DFT results

crystal	theory	largest atomic magnetic moment [μ_B]	saturation magnetization [T]	ferromagnetic stabilization energy relative to the lowest competing magnetic order [meV per magnetic atom]
mcbirneyite (Cu3V2O8)	r2SCAN+U	0.72	0.00	-5